Compound & Symmetry & System & Method & Result \\
\hline
CdZn4Se4S & I-4, no. 82 & neutral Zn vacancy (V_{Zn}), under zinc-rich conditions & r2SCAN+rVV10 & formation energy 3.7 eV \\
Ba2Ga3Ge & Fmmm, no. 69 & - & r2SCAN+rVV10 & volume 28 Å³/atom \\
Gd4SiS3 & I4/mmm, no. 139 & - & r2SCAN & volume 23 Å³/atom \\
ZrWMo & Imma, no. 74 & - & r2SCAN & volume 18 Å³/atom \\